First-principles data

We ran MACE-MPA-0+D3(BJ) (machine-learned potential) on BiTe2 (C2/m) and found that its mean atomic volume is 32.8 Å3/atom.